crystal	symmetry	case	functional	remark	energy of formation [eV]
La3CuGeSe7	P63	neutral Ge-on-Se antisite (site 2 of 3), 24-atom cell, from the pure elements	vdW-DF-C09	doubtful: it includes the strain energy of another functional's geometry	3.77